Relaxed structures from a DFT study of interstitial H near the interface of pseudomorphic In0.5Ga0.5As on InP(001)

They can include metastable forms and reference structures, such as a clean host or a free molecule. Learned potentials proposed many of the starting structures, and made any amorphous part.

A periodic cell (As56Ga24HIn72P40, charge -1), relaxed in r2SCAN:
193
Lattice="11.8138 0 0 0 11.8138 0 0 0 35.5036" pbc="T T T"
As 4.372 1.571 0.767
As 10.277 1.57 0.766
As 1.532 4.337 0.767
As 7.437 4.335 0.766
As 4.369 7.475 0.766
As 10.28 7.479 0.767
As 1.528 10.241 0.767
As 7.438 10.244 0.766
In 5.907 0.001 2.201
In 11.812 0.002 2.2
Ga 2.953 2.954 2.237
Ga 8.859 2.953 2.237
In 0.001 5.909 2.201
In 5.906 5.908 2.2
Ga 2.95 8.858 2.237
Ga 8.859 8.862 2.237
As 1.602 1.46 3.686
As 7.509 1.459 3.687
As 4.305 4.449 3.686
As 10.212 4.449 3.685
As 1.601 7.366 3.689
As 7.509 7.366 3.686
As 4.304 10.355 3.684
As 10.211 10.356 3.686
In 0.001 2.955 5.135
In 5.908 2.955 5.136
In 0 8.863 5.136
In 5.907 8.862 5.135
Ga 2.954 0.001 5.162
Ga 8.861 0.001 5.164
Ga 2.955 5.908 5.164
Ga 8.861 5.908 5.162
As 4.32 1.479 6.615
As 10.227 1.479 6.616
As 1.59 4.43 6.616
As 7.497 4.431 6.616
As 4.321 7.386 6.616
As 10.227 7.386 6.616
As 1.59 10.338 6.616
As 7.497 10.337 6.616
In 0.003 0.002 8.093
In 5.91 0.003 8.092
Ga 2.956 2.955 8.074
Ga 8.863 2.956 8.074
In 0.003 5.909 8.092
In 5.91 5.909 8.093
Ga 2.957 8.863 8.074
Ga 8.863 8.862 8.075
As 1.6 1.488 9.547
As 7.507 1.487 9.546
As 4.314 4.424 9.547
As 10.221 4.424 9.547
As 1.6 7.394 9.545
As 7.507 7.394 9.547
As 4.314 10.331 9.546
As 10.221 10.33 9.547
Ga 2.958 0.004 11.005
Ga 8.864 0.003 11.006
In 0.005 2.957 11.027
In 5.912 2.956 11.026
Ga 2.957 5.91 11.005
Ga 8.865 5.91 11.006
In 0.006 8.862 11.027
In 5.912 8.864 11.026
As 4.324 1.462 12.478
As 10.23 1.462 12.477
As 1.593 4.452 12.478
As 7.501 4.45 12.477
As 4.324 7.37 12.476
As 10.231 7.368 12.478
As 1.595 10.358 12.477
As 7.501 10.358 12.478
Ga 2.96 2.958 13.915
Ga 8.867 2.957 13.917
Ga 2.962 8.867 13.916
Ga 8.869 8.865 13.916
In 0.004 0.001 13.982
In 5.912 0.003 13.985
In 0.004 5.908 13.986
In 5.912 5.91 13.981
As 1.609 1.514 15.402
As 7.516 1.515 15.408
As 4.313 4.398 15.407
As 10.217 4.394 15.413
As 1.609 7.425 15.402
As 7.517 7.421 15.402
As 4.314 10.305 15.413
As 10.218 10.307 15.41
Ga 2.959 0.008 16.841
Ga 8.866 0.007 16.847
Ga 2.96 5.917 16.834
Ga 8.864 5.912 16.842
In 0.007 2.945 16.922
In 5.916 2.957 16.921
In 0.012 8.865 16.919
In 5.926 8.864 16.921
As 4.371 1.38 18.328
As 10.282 1.367 18.34
As 1.551 4.536 18.311
As 7.455 4.538 18.332
As 4.38 7.284 18.319
As 10.272 7.292 18.319
As 7.466 10.441 18.336
As 1.544 10.457 18.327
In 5.916 0.004 19.945
In 2.97 2.979 19.887
In 8.869 2.956 19.895
In 0.002 5.909 19.92
In 2.97 8.876 19.87
In 8.905 8.889 19.913
In 5.898 5.9 19.953
In 11.797 11.784 19.977
P 1.491 7.405 21.326
P 1.467 1.526 21.356
P 7.392 1.497 21.393
P 4.423 4.423 21.41
P 10.35 4.419 21.387
P 7.389 7.417 21.359
P 4.44 10.325 21.393
P 10.408 10.251 21.458
In 2.967 0.064 22.832
In 8.846 5.915 22.845
In 8.893 11.792 22.838
In 0.005 2.955 22.893
In 5.913 2.963 22.885
In 2.921 5.969 22.901
In 5.947 8.875 22.881
In 0.15 8.749 23.036
P 10.313 1.49 24.341
P 1.487 4.418 24.349
P 7.398 4.431 24.344
P 4.526 7.354 24.319
P 7.391 10.372 24.35
P 1.469 10.499 24.331
P 4.447 1.484 24.352
P 10.273 7.375 24.361
H 1.513 7.537 24.372
In 2.717 8.646 25.585
In 11.799 0.064 25.84
In 2.956 2.95 25.825
In 8.851 2.954 25.834
In 5.944 5.904 25.836
In 0.04 5.962 25.789
In 8.836 8.874 25.831
In 5.85 11.765 25.852
P 4.316 10.225 27.191
P 1.482 1.495 27.329
P 7.359 1.459 27.29
P 4.433 4.439 27.303
P 10.348 4.443 27.28
P 7.382 7.394 27.327
P 10.341 10.347 27.299
P 1.445 7.358 27.398
In 5.847 8.891 28.727
In 2.978 11.761 28.723
In 5.9 2.945 28.77
In 11.801 2.973 28.774
In 2.96 5.897 28.811
In 8.871 5.899 28.768
In 11.797 8.874 28.806
In 8.848 11.813 28.77
P 4.411 1.464 30.235
P 7.386 4.419 30.249
P 7.365 10.321 30.235
P 10.324 1.486 30.25
P 1.477 4.412 30.276
P 4.433 7.398 30.265
P 10.314 7.391 30.271
P 1.484 10.343 30.261
In 5.902 0 31.694
In 11.809 0.007 31.704
In 2.95 2.93 31.742
In 8.854 2.952 31.743
In 5.91 5.907 31.704
In 11.811 5.911 31.712
In 2.947 8.861 31.745
In 8.833 8.861 31.742
P 1.464 1.448 33.219
P 7.371 1.451 33.206
P 4.433 4.446 33.2
P 10.338 4.453 33.211
P 1.468 7.363 33.215
P 7.37 7.357 33.219
P 4.434 10.363 33.208
P 10.332 10.36 33.2
In 8.857 0 34.706
In 5.904 2.953 34.654
In 11.81 2.956 34.66
In 2.954 5.902 34.704
In 8.859 5.907 34.713
In 5.899 8.862 34.66
In 11.805 8.865 34.653
In 2.952 11.81 34.713

A periodic cell (As56Ga24HIn72P40, charge -1), relaxed in r2SCAN:
193
Lattice="11.8138 0 0 0 11.8138 0 0 0 35.5036" pbc="T T T"
As 4.373 1.57 0.767
As 10.282 1.573 0.766
As 1.533 4.337 0.766
As 7.442 4.338 0.766
As 4.377 7.481 0.767
As 10.281 7.478 0.766
As 1.536 10.247 0.766
As 7.439 10.243 0.767
In -0.001 0 2.2
Ga 2.952 2.954 2.237
Ga 8.86 2.955 2.237
In 5.907 5.906 2.2
In 11.812 5.907 2.201
Ga 2.955 8.864 2.237
Ga 8.86 8.86 2.238
In 5.904 11.812 2.201
As 1.6 1.459 3.686
As 7.507 1.459 3.685
As 4.303 4.449 3.686
As 10.21 4.449 3.688
As 1.601 7.367 3.684
As 7.507 7.366 3.686
As 4.303 10.356 3.689
As 10.21 10.356 3.686
In 5.904 2.953 5.135
In 11.811 2.953 5.136
In 5.905 8.859 5.136
In 11.811 8.86 5.135
Ga 2.95 0 5.164
Ga 8.857 0 5.163
Ga 2.951 5.907 5.162
Ga 8.857 5.907 5.164
As 4.315 1.478 6.616
As 10.221 1.477 6.616
As 1.585 4.429 6.615
As 7.491 4.429 6.616
As 4.315 7.384 6.616
As 10.222 7.385 6.616
As 1.584 10.336 6.616
As 7.492 10.336 6.616
Ga 2.948 2.953 8.074
Ga 8.855 2.953 8.074
In 5.902 5.906 8.093
In 11.809 5.906 8.092
Ga 2.948 8.859 8.074
Ga 8.855 8.86 8.075
In 5.902 11.813 8.092
In 11.808 11.813 8.093
As 1.59 1.485 9.547
As 7.497 1.484 9.547
As 4.304 4.421 9.547
As 10.211 4.421 9.546
As 1.59 7.391 9.547
As 7.497 7.392 9.547
As 4.304 10.328 9.546
As 10.211 10.328 9.547
In 5.899 2.951 11.026
In 11.806 2.952 11.026
Ga 2.946 5.905 11.005
Ga 8.853 5.905 11.006
In 5.898 8.86 11.027
In 11.805 8.858 11.026
Ga 2.947 11.812 11.005
Ga 8.852 11.812 11.006
As 4.311 1.457 12.478
As 10.216 1.458 12.477
As 1.58 4.447 12.478
As 7.487 4.446 12.477
As 4.309 7.364 12.477
As 10.217 7.364 12.479
As 1.58 10.352 12.476
As 7.486 10.354 12.478
Ga 2.943 2.95 13.916
Ga 8.85 2.951 13.917
Ga 2.941 8.855 13.916
Ga 8.848 8.857 13.916
In 5.9 0 13.986
In 5.899 5.906 13.982
In 11.805 5.905 13.985
In 11.805 11.812 13.981
As 1.591 1.51 15.407
As 7.5 1.514 15.413
As 4.295 4.394 15.403
As 10.201 4.393 15.408
As 1.59 7.417 15.413
As 7.5 7.415 15.41
As 4.294 10.297 15.402
As 10.2 10.301 15.403
Ga 2.944 5.9 16.841
Ga 8.851 5.902 16.846
Ga 2.943 11.805 16.835
Ga 8.853 11.81 16.842
In 5.897 2.963 16.923
In 11.8 2.951 16.921
In 5.891 8.856 16.919
In 11.791 8.857 16.921
As 4.352 1.372 18.312
As 10.262 1.37 18.333
As 1.531 4.528 18.328
As 7.435 4.541 18.34
As 4.359 7.266 18.326
As 10.251 7.28 18.336
As 1.523 10.438 18.319
As 7.444 10.431 18.319
In 2.931 2.929 19.888
In 8.848 2.952 19.895
In 11.8 5.904 19.945
In 2.932 8.846 19.871
In 8.812 8.835 19.911
In 5.9 11.812 19.921
In 0.005 0.008 19.954
In 5.918 5.936 19.976
P 4.414 10.314 21.328
P 1.482 1.483 21.411
P 7.367 1.488 21.387
P 4.435 4.382 21.356
P 10.325 4.409 21.392
P 1.463 7.396 21.393
P 10.327 10.305 21.359
P 7.311 7.467 21.454
In 2.936 5.844 22.832
In 8.825 5.928 22.838
In 8.87 11.806 22.846
In 11.805 2.944 22.886
In 5.898 2.952 22.893
In 11.769 8.846 22.881
In 2.984 11.75 22.903
In 5.761 8.964 23.031
P 4.416 1.49 24.349
P 10.318 1.476 24.345
P 7.404 4.417 24.341
P 4.435 7.224 24.331
P 1.375 10.367 24.319
P 1.457 4.424 24.352
P 10.325 7.349 24.35
H 4.387 10.189 24.375
P 7.442 10.345 24.361
In 3.189 9.079 25.583
In 11.772 0.004 25.836
In 2.947 2.958 25.826
In 8.866 2.954 25.835
In 5.918 5.844 25.841
In 8.88 8.848 25.831
In 5.862 11.758 25.788
In 0.053 5.956 25.852
P 1.589 7.497 27.19
P 1.47 1.467 27.303
P 7.369 1.464 27.279
P 4.422 4.413 27.329
P 10.359 4.448 27.291
P 7.376 7.374 27.299
P 10.335 10.327 27.327
P 4.459 10.363 27.4
In 2.926 5.96 28.723
In 0.058 8.831 28.726
In 2.944 0.01 28.812
In 8.847 0.009 28.768
In 5.917 2.935 28.774
In 0.004 2.962 28.77
In 8.871 5.909 28.771
In 5.921 8.848 28.808
P 10.332 1.488 30.249
P 1.494 4.443 30.234
P 10.354 7.401 30.235
P 4.428 1.495 30.276
P 7.394 4.421 30.25
P 4.42 7.378 30.262
P 1.472 10.323 30.265
P 7.404 10.33 30.271
In 11.809 0.001 31.705
In 2.955 2.978 31.743
In 8.864 2.955 31.743
In 0.003 5.908 31.694
In 5.909 5.901 31.704
In 2.958 8.861 31.745
In 8.886 8.861 31.742
In 5.908 11.81 31.712
P 1.472 1.462 33.2
P 7.381 1.455 33.211
P 4.44 4.459 33.22
P 10.348 4.457 33.206
P 1.471 7.359 33.208
P 7.387 7.361 33.2
P 4.437 10.359 33.215
P 10.349 10.364 33.22
In 2.951 0.006 34.705
In 8.86 0.001 34.714
In 0.002 2.955 34.654
In 5.909 2.952 34.66
In 2.953 5.912 34.713
In 8.863 5.908 34.706
In 0.006 8.859 34.66
In 5.914 8.857 34.653

A periodic cell (As56Ga24HIn72P40, net moment 1 μB), relaxed in r2SCAN:
193
Lattice="11.8138 0 0 0 11.8138 0 0 0 35.5036" pbc="T T T"
As 4.37 1.574 0.773
As 10.277 1.574 0.775
As 1.529 4.34 0.773
As 7.436 4.34 0.775
As 4.37 7.481 0.776
As 10.277 7.481 0.773
As 1.529 10.247 0.777
As 7.436 10.247 0.773
In 5.903 0.004 2.21
In 11.81 0.004 2.212
Ga 2.95 2.958 2.246
Ga 8.857 2.957 2.247
In 5.903 5.91 2.211
In 11.81 5.911 2.21
Ga 2.95 8.864 2.248
Ga 8.857 8.864 2.246
As 1.599 1.463 3.691
As 7.506 1.462 3.691
As 4.301 4.452 3.691
As 10.208 4.452 3.691
As 1.599 7.369 3.691
As 7.506 7.37 3.691
As 4.301 10.359 3.691
As 10.207 10.358 3.691
In 5.903 2.957 5.14
In 11.81 2.957 5.14
In 5.904 8.864 5.14
In 11.81 8.864 5.14
Ga 2.95 0.004 5.168
Ga 8.857 0.004 5.167
Ga 2.95 5.911 5.167
Ga 8.857 5.911 5.167
As 4.315 1.482 6.618
As 10.222 1.481 6.618
As 1.585 4.433 6.617
As 7.492 4.433 6.618
As 4.315 7.388 6.618
As 10.222 7.388 6.618
As 1.585 10.34 6.618
As 7.492 10.34 6.617
In 5.904 0.004 8.09
In 11.81 0.004 8.092
Ga 2.95 2.958 8.074
Ga 8.857 2.957 8.073
In 5.904 5.911 8.092
In 11.81 5.91 8.09
Ga 2.95 8.864 8.073
Ga 8.857 8.864 8.074
As 1.593 1.489 9.546
As 7.5 1.488 9.545
As 4.306 4.426 9.546
As 10.214 4.426 9.545
As 1.593 7.394 9.544
As 7.5 7.396 9.546
As 4.308 10.333 9.544
As 10.213 10.333 9.546
Ga 2.952 0.004 10.999
Ga 8.857 0.004 11.001
In 5.903 2.956 11.018
In 11.811 2.958 11.02
Ga 2.95 5.911 11.001
Ga 8.858 5.911 10.999
In 5.904 8.865 11.02
In 11.81 8.862 11.018
As 4.316 1.464 12.474
As 10.222 1.465 12.473
As 1.585 4.451 12.475
As 7.493 4.45 12.47
As 4.314 7.372 12.473
As 10.222 7.37 12.474
As 1.588 10.355 12.467
As 7.492 10.358 12.475
Ga 2.951 2.958 13.907
Ga 8.856 2.959 13.905
Ga 2.949 8.866 13.906
Ga 8.857 8.864 13.907
In 0 0.001 13.963
In 5.904 0.004 13.974
In 5.904 5.911 13.966
In 11.81 5.911 13.974
As 1.6 1.508 15.395
As 7.507 1.517 15.402
As 4.303 4.403 15.398
As 10.206 4.4 15.402
As 1.598 7.425 15.402
As 7.503 7.42 15.399
As 4.299 10.308 15.402
As 10.215 10.307 15.396
Ga 2.95 0.006 16.831
Ga 8.868 0.005 16.819
Ga 2.953 5.915 16.824
Ga 8.853 5.912 16.828
In 11.807 2.945 16.894
In 5.904 2.961 16.903
In 5.898 8.86 16.902
In 11.809 8.865 16.908
As 4.362 1.384 18.319
As 10.267 1.378 18.325
As 1.541 4.524 18.296
As 7.445 4.538 18.323
As 4.356 7.288 18.326
As 10.263 7.285 18.319
As 1.54 10.443 18.325
As 7.458 10.439 18.297
In -0.001 0.003 19.933
In 5.93 0.006 19.9
In 2.953 2.972 19.872
In 8.855 2.959 19.883
In 5.901 5.914 19.932
In 11.808 5.885 19.9
In 2.946 8.867 19.891
In 8.844 8.862 19.873
P 1.451 1.536 21.374
P 7.366 1.511 21.38
P 4.428 4.42 21.389
P 10.334 4.417 21.381
P 1.445 7.38 21.352
P 7.365 7.416 21.388
P 4.466 10.336 21.352
P 10.31 10.334 21.376
In 3.017 0.096 22.779
In 8.844 5.907 22.845
In 11.719 8.799 22.826
In 8.841 0.021 22.856
In 5.906 2.971 22.887
In 11.793 2.971 22.897
In 2.941 5.921 22.852
In 5.894 8.872 22.893
H 2.621 9.202 23.234
P 1.771 10.057 24.058
P 10.33 1.469 24.345
P 1.477 4.446 24.349
P 7.399 4.429 24.349
P 7.382 10.35 24.349
P 4.429 1.5 24.362
P 4.447 7.353 24.359
P 10.298 7.369 24.364
In 5.904 0.004 25.827
In 8.867 2.947 25.83
In 2.941 2.968 25.846
In 5.925 5.889 25.828
In 11.81 5.909 25.828
In 8.845 8.873 25.847
In 0.035 11.777 25.785
In 3.018 8.796 25.926
P 1.468 1.477 27.305
P 7.379 1.478 27.306
P 4.432 4.437 27.312
P 10.336 4.433 27.307
P 1.455 7.373 27.336
P 7.375 7.383 27.313
P 10.336 10.344 27.306
P 4.443 10.357 27.336
In 2.941 0.019 28.799
In 8.856 0.001 28.787
In -0.001 2.956 28.785
In 5.904 2.954 28.787
In 2.951 5.899 28.804
In 8.859 5.91 28.788
In 5.914 8.862 28.804
In 11.795 8.872 28.798
P 4.424 1.491 30.27
P 10.327 1.488 30.259
P 1.477 4.421 30.274
P 7.386 4.425 30.261
P 4.42 7.395 30.267
P 10.325 7.392 30.27
P 1.477 10.334 30.265
P 7.389 10.334 30.274
In 5.902 0.003 31.726
In 11.808 0.005 31.72
In 5.905 5.908 31.721
In 11.811 5.911 31.726
In 2.951 2.956 31.769
In 8.858 2.956 31.76
In 2.948 8.865 31.764
In 8.858 8.863 31.769
P 1.466 1.455 33.22
P 7.375 1.458 33.218
P 4.434 4.458 33.22
P 10.339 4.456 33.218
P 1.467 7.365 33.221
P 7.373 7.362 33.22
P 4.431 10.364 33.221
P 10.341 10.366 33.22
In 2.948 0.003 34.727
In 8.857 0.004 34.724
In 5.905 2.957 34.671
In 11.809 2.957 34.671
In 2.951 5.911 34.725
In 8.857 5.909 34.725
In 5.902 8.863 34.672
In 11.811 8.866 34.673

A periodic cell (As56Ga24HIn72P40, net moment 1 μB), relaxed in r2SCAN:
193
Lattice="11.8138 0 0 0 11.8138 0 0 0 35.5036" pbc="T T T"
As 4.377 1.569 0.774
As 10.284 1.569 0.776
As 1.536 4.335 0.774
As 7.443 4.335 0.775
As 4.377 7.476 0.778
As 10.284 7.476 0.774
As 1.536 10.242 0.776
As 7.443 10.242 0.774
Ga 2.956 2.952 2.246
Ga 8.863 2.952 2.248
In 0.003 5.905 2.211
In 5.91 5.905 2.212
Ga 2.956 8.859 2.249
Ga 8.864 8.859 2.246
In 0.003 11.812 2.212
In 5.91 11.812 2.211
As 1.606 1.458 3.691
As 7.512 1.457 3.692
As 4.307 4.446 3.692
As 10.214 4.446 3.692
As 1.605 7.364 3.692
As 7.513 7.365 3.691
As 4.308 10.353 3.692
As 10.214 10.353 3.692
In 0.003 2.952 5.14
In 5.91 2.952 5.14
In 0.003 8.859 5.141
In 5.91 8.858 5.141
Ga 2.956 5.905 5.168
Ga 8.863 5.905 5.168
Ga 2.956 11.812 5.168
Ga 8.863 11.812 5.168
As 4.321 1.476 6.618
As 10.228 1.476 6.619
As 1.591 4.427 6.618
As 7.498 4.428 6.618
As 4.322 7.383 6.619
As 10.228 7.383 6.618
As 1.591 10.335 6.618
As 7.499 10.334 6.618
Ga 2.956 2.951 8.074
Ga 8.863 2.952 8.074
In 0.002 5.905 8.091
In 5.91 5.905 8.093
Ga 2.956 8.859 8.074
Ga 8.864 8.858 8.074
In 0.003 11.812 8.092
In 5.91 11.812 8.091
As 1.6 1.483 9.546
As 7.506 1.483 9.545
As 4.313 4.42 9.546
As 10.22 4.421 9.546
As 1.598 7.389 9.545
As 7.507 7.39 9.546
As 4.313 10.328 9.545
As 10.22 10.327 9.546
In 0.003 2.952 11.019
In 5.91 2.951 11.02
Ga 2.954 5.905 10.999
Ga 8.864 5.905 11.001
In 0.003 8.857 11.021
In 5.911 8.86 11.019
Ga 2.957 11.812 11.001
Ga 8.863 11.812 11
As 4.322 1.458 12.476
As 10.228 1.459 12.471
As 1.591 4.445 12.475
As 7.499 4.444 12.474
As 4.319 7.367 12.469
As 10.228 7.365 12.476
As 1.593 10.35 12.474
As 7.498 10.352 12.475
Ga 2.956 2.951 13.908
Ga 8.864 2.95 13.906
Ga 2.957 8.857 13.907
Ga 8.863 8.859 13.908
In 0.003 5.904 13.975
In 5.906 5.908 13.964
In 0.002 11.812 13.967
In 5.91 11.811 13.975
As 1.603 1.506 15.399
As 7.515 1.509 15.402
As 4.307 4.4 15.396
As 10.213 4.392 15.402
As 1.608 7.414 15.403
As 7.505 7.416 15.396
As 4.308 10.298 15.403
As 10.217 10.302 15.4
Ga 2.957 5.903 16.832
Ga 8.853 5.904 16.82
Ga 2.954 11.808 16.825
Ga 8.868 11.811 16.828
In 0.003 2.947 16.904
In 5.914 2.963 16.895
In 0.009 8.862 16.902
In 5.911 8.857 16.909
As 4.366 1.384 18.297
As 10.276 1.371 18.324
As 1.545 4.525 18.32
As 7.454 4.531 18.325
As 4.367 7.279 18.326
As 10.263 7.283 18.298
As 1.551 10.434 18.326
As 7.458 10.437 18.319
In 5.913 0.024 19.901
In 2.954 2.937 19.872
In 8.866 2.95 19.883
In 5.907 5.905 19.933
In 11.791 5.902 19.901
In 2.96 8.855 19.892
In 8.877 8.861 19.874
In 0.006 11.809 19.933
P 1.479 1.489 21.389
P 7.386 1.492 21.382
P 4.455 4.374 21.376
P 10.354 4.398 21.381
P 1.44 7.387 21.352
P 7.41 7.388 21.377
P 4.461 10.343 21.353
P 10.355 10.307 21.389
In 8.877 0.002 22.846
In 2.89 5.814 22.78
In 6.002 8.925 22.826
In 0.001 2.938 22.888
In 5.927 2.938 22.898
In 8.879 5.888 22.856
In 0.013 8.851 22.894
In 2.966 11.802 22.852
H 3.286 8.524 23.235
P 4.135 7.667 24.059
P 4.429 1.463 24.35
P 10.321 1.48 24.35
P 7.391 4.439 24.346
P 10.338 7.372 24.349
P 1.477 4.409 24.363
P 1.46 10.37 24.359
P 7.422 10.354 24.365
In 5.911 0 25.829
In 11.796 0.02 25.829
In 2.965 2.941 25.847
In 8.854 2.962 25.831
In 0.003 5.904 25.828
In 5.871 5.945 25.785
In 8.875 8.85 25.848
In 2.888 8.927 25.928
P 1.474 1.472 27.313
P 7.383 1.476 27.307
P 4.438 4.432 27.306
P 10.341 4.431 27.307
P 1.463 7.366 27.337
P 7.383 7.379 27.306
P 10.345 10.34 27.313
P 4.451 10.351 27.337
In 2.955 0.01 28.805
In 8.861 -0.001 28.789
In 0.002 2.955 28.788
In 5.907 2.953 28.786
In 2.965 5.891 28.799
In 8.863 5.909 28.787
In 5.925 8.851 28.799
In 11.805 8.86 28.805
P 4.429 1.488 30.275
P 10.334 1.484 30.262
P 1.482 4.418 30.27
P 7.392 4.421 30.26
P 4.429 7.389 30.266
P 10.33 7.388 30.275
P 1.486 10.327 30.267
P 7.395 10.331 30.27
In 0.001 0 31.721
In 0.004 5.906 31.726
In 5.912 5.904 31.721
In 5.909 11.811 31.726
In 2.955 2.953 31.769
In 8.863 2.953 31.76
In 2.958 8.858 31.765
In 8.862 8.86 31.769
P 1.472 1.451 33.221
P 7.381 1.453 33.219
P 4.44 4.454 33.221
P 10.345 4.452 33.219
P 1.476 7.359 33.222
P 7.379 7.357 33.221
P 4.439 10.358 33.222
P 10.347 10.361 33.221
In 8.864 0 34.725
In 0.001 2.952 34.672
In 5.911 2.952 34.672
In 2.958 5.906 34.727
In 8.863 5.905 34.725
In 0.004 8.86 34.672
In 5.909 8.857 34.674
In 2.956 11.811 34.726

A periodic cell (As56Ga24HIn72P40, charge +1), relaxed in r2SCAN:
193
Lattice="11.8138 0 0 0 11.8138 0 0 0 35.5036" pbc="T T T"
As 4.376 1.567 0.774
As 10.282 1.568 0.775
As 1.533 4.334 0.775
As 7.44 4.335 0.777
As 4.376 7.474 0.774
As 10.282 7.474 0.774
As 1.535 10.239 0.78
As 7.441 10.242 0.775
Ga 2.954 2.951 2.249
In 0.001 5.905 2.215
In 5.908 5.905 2.216
Ga 8.862 8.859 2.249
In 0 11.812 2.216
In 5.908 11.812 2.215
Ga 8.861 2.952 2.251
Ga 2.956 8.857 2.252
As 1.603 1.459 3.69
As 7.509 1.459 3.69
As 4.304 4.446 3.69
As 10.211 4.447 3.69
As 1.603 7.365 3.691
As 7.51 7.366 3.69
As 4.305 10.354 3.691
As 10.211 10.354 3.69
In 0 2.953 5.14
In 5.907 2.953 5.14
In 0 8.86 5.14
In 5.907 8.86 5.141
Ga 2.953 0 5.167
Ga 8.86 0 5.167
Ga 2.953 5.906 5.168
Ga 8.86 5.907 5.167
As 4.317 1.479 6.615
As 10.224 1.479 6.615
As 1.587 4.431 6.615
As 7.494 4.431 6.615
As 4.317 7.386 6.615
As 10.224 7.386 6.615
As 1.587 10.338 6.615
As 7.494 10.338 6.615
In 5.905 0.002 8.087
In 11.812 0.002 8.087
Ga 2.951 2.956 8.069
Ga 8.859 2.955 8.069
In 5.905 5.909 8.087
In 11.812 5.909 8.087
Ga 2.952 8.862 8.069
Ga 8.858 8.863 8.069
As 1.593 1.489 9.54
As 7.501 1.488 9.541
As 4.307 4.426 9.54
As 10.214 4.426 9.541
As 1.594 7.394 9.541
As 7.5 7.395 9.54
As 4.307 10.333 9.541
As 10.213 10.333 9.54
Ga 2.95 0.005 10.99
Ga 8.857 0.004 10.992
In 5.903 2.957 11.01
In 11.811 2.957 11.011
Ga 2.95 5.911 10.992
Ga 8.857 5.911 10.991
In 5.904 8.864 11.011
In 11.81 8.864 11.01
As 4.313 1.466 12.466
As 10.221 1.466 12.467
As 1.585 4.451 12.467
As 7.491 4.452 12.464
As 4.314 7.373 12.467
As 10.22 7.373 12.466
As 1.583 10.36 12.462
As 7.492 10.358 12.467
Ga 2.95 2.96 13.896
Ga 8.855 2.96 13.892
Ga 2.946 8.869 13.889
Ga 8.856 8.865 13.895
In 5.902 0.006 13.958
In 11.81 0.005 13.958
In 5.904 5.911 13.957
In 11.809 5.912 13.958
As 1.597 1.516 15.392
As 7.503 1.519 15.389
As 4.301 4.404 15.393
As 10.204 4.404 15.391
As 1.596 7.428 15.387
As 7.504 7.421 15.392
As 4.295 10.312 15.388
As 10.206 10.31 15.392
Ga 2.949 0.009 16.812
Ga 8.854 0.009 16.807
Ga 2.949 5.922 16.803
Ga 8.854 5.912 16.814
In 5.904 2.961 16.889
In 11.805 2.959 16.883
In 5.894 8.864 16.879
In 11.806 8.866 16.887
As 4.359 1.385 18.31
As 10.26 1.386 18.305
As 7.442 4.54 18.314
As 1.532 4.552 18.291
As 4.359 7.287 18.311
As 10.262 7.289 18.31
As 1.539 10.444 18.307
As 7.433 10.448 18.293
In 2.951 2.989 19.833
In 8.83 8.865 19.839
In 5.907 0.009 19.904
In 11.806 0.008 19.895
In 8.853 2.961 19.862
In 5.9 5.915 19.916
In 11.806 5.909 19.905
In 2.949 8.867 19.855
P 1.451 1.547 21.329
P 10.308 10.328 21.338
P 7.37 1.507 21.371
P 4.431 4.415 21.376
P 10.336 4.417 21.371
P 1.473 7.404 21.369
P 7.367 7.416 21.377
P 4.439 10.316 21.369
In 2.997 0.098 22.735
In 8.852 0.011 22.823
In 2.927 5.886 22.832
In 8.854 5.912 22.825
In 11.73 8.813 22.793
In 5.903 2.958 22.868
In 11.801 2.964 22.866
In 5.924 8.889 22.875
P 1.272 10.565 24.106
P 4.429 1.472 24.34
P 10.307 1.493 24.328
P 1.484 4.419 24.34
P 7.401 4.426 24.324
P 4.467 7.332 24.315
P 10.326 7.368 24.343
P 7.409 10.344 24.34
H 2.141 9.756 24.887
In 5.933 0.004 25.797
In 2.96 2.949 25.826
In 8.852 2.958 25.827
In 5.953 5.861 25.829
In 11.806 5.875 25.799
In 8.863 8.854 25.828
In 11.745 0.071 25.869
In 3.303 8.498 26.196
P 1.486 1.476 27.308
P 7.382 1.471 27.301
P 4.437 4.423 27.303
P 10.341 4.425 27.302
P 7.388 7.378 27.304
P 10.339 10.327 27.307
P 1.438 7.32 27.359
P 4.488 10.366 27.353
In 2.935 0 28.819
In 8.863 0 28.791
In 5.912 2.945 28.791
In 11.812 2.948 28.791
In 2.962 5.846 28.845
In 8.867 5.9 28.792
In 5.963 8.85 28.841
In 11.81 8.878 28.819
P 4.429 1.479 30.262
P 10.333 1.48 30.26
P 1.472 4.392 30.29
P 7.393 4.416 30.257
P 4.431 7.383 30.263
P 10.334 7.385 30.263
P 1.488 10.322 30.281
P 7.417 10.337 30.288
In 5.908 -0.001 31.736
In 11.81 0.002 31.735
In -0.001 5.904 31.737
In 5.915 5.897 31.73
In 2.962 2.934 31.786
In 8.862 2.95 31.767
In 2.964 8.848 31.78
In 8.876 8.851 31.786
P 1.472 1.443 33.227
P 7.382 1.452 33.218
P 4.441 4.449 33.219
P 10.342 4.448 33.219
P 1.474 7.354 33.221
P 7.381 7.353 33.219
P 4.441 10.356 33.221
P 10.351 10.358 33.226
In 0.001 2.951 34.679
In 5.911 2.95 34.68
In 2.958 5.901 34.733
In 8.862 5.901 34.734
In 0.007 8.856 34.683
In 5.912 8.855 34.679
In 2.956 11.805 34.737
In 8.861 11.812 34.733
